DFT results

Q: What does scalar-relativistic r2SCAN give for a neutral Cu atom interacting with a neutral Sr atom in vacuum (lowest electronic state found, positive if the Sr end is positive)?
A: The dipole moment with the atoms 1.2 Å apart is 6.09 D, the dipole moment with the atoms 1.3 Å apart is 6.18 D, the dipole moment with the atoms 1.4 Å apart is 6.22 D, the dipole moment with the atoms 1.5 Å apart is 6.27 D, the dipole moment with the atoms 1.6 Å apart is 6.35 D and the dipole moment with the atoms 1.8 Å apart is 1.37 D.

Task: estimate the scalar-relativistic r2SCAN result for a neutral Ne atom interacting with a neutral Ta atom in vacuum (lowest electronic state found, positive if the Ta end is positive).
Answer: dipole moment with the atoms 2 Å apart -1.89 D, dipole moment with the atoms 2.2 Å apart -1.64 D, dipole moment with the atoms 2.4 Å apart -1.35 D, dipole moment with the atoms 2.6 Å apart -1.05 D, dipole moment with the atoms 2.8 Å apart -0.79 D and dipole moment with the atoms 3 Å apart -0.57 D

Q: What does ωB97M-V without VV10//ωB97X-D3(BJ) give for gaseous SnH2(PH3) (name: dihydrido(phosphine)tin)?
A: The molecular dipole moment is 3.41 D.

Task: estimate the ωB97M-V without VV10//ωB97X-D3(BJ) result for gaseous InMe2(NH2) (name: amidodimethylindium).
Answer: molecular dipole moment 0.41 D

Task: estimate the ωB97M-V without VV10//ωB97X-D3(BJ) result for gaseous Pd(allyl)(NH2) (name: (allyl)(amido)palladium).
Answer: molecular dipole moment 2.25 D

Task: estimate the ωB97X-D3(BJ) result for gaseous MoH(C6H6)(NH2)(CO)2.
Answer: molecular dipole moment 4.21 D

Task: estimate the PBE0-D3(BJ) result for gaseous BiMe2(OiPr).
Answer: dipole moment μ 1.78 D, HOMO level -6.71 eV, calculated H-L gap 6.01 eV, zero-point energy (ZPE) 443.4 kJ/mol, S° at T = 298 K 458 J/(mol K) and harmonic frequency of the mode with the highest IR intensity 1167 cm^-1

Task: estimate the ωB97M-V without VV10//ωB97X-D3(BJ) result for gaseous Ru(PF3)2 (name: bis(trifluorophosphine)ruthenium) (remark: a ground state's spin is unsure).
Answer: molecular dipole moment 3.84 D